formula  space group  system  theory  electron band mass [m₀]
ordered Ge0.25Si0.75O2  Pmmm, No. 47  -1.5% uniaxial strain along [001]  DFT-PBE  0.42
La2Zr2O7  Fd-3m, No. 227  +1% uniaxial strain along [111], other dimensions held  DFT-PBEsol  0.97